Calculated properties

crystal	symmetry	system	method	calculated largest gap near E_F [eV]	calculated ε(lowest unoccupied) − ε(highest occupied) [eV]
Zn8SSe7	R3m	-	PBEsol+D3	1.218	1.218
orthorhombic AgCu₂PS₄	Pmn2₁	-	B1WC	2.317	2.317
cubic MgHg₃Te₄	P4̄3m	silver-for-mercury substitution (Ag_Hg), on 1 of 12 sublattice sites	HSE06	0.746	0.000
Bi3TaO7	C2221	-	HSE06	3.400	3.400